formula & symmetry & theory & average Ag-site bond length (14 nearest neighbors) [Å] \\
\hline
monoclinic AgTa₅ & C2/m & r2SCAN meta-GGA & 3.060 \\
Ni3Ag2Al & C2/m & r2SCAN meta-GGA & 2.744 \\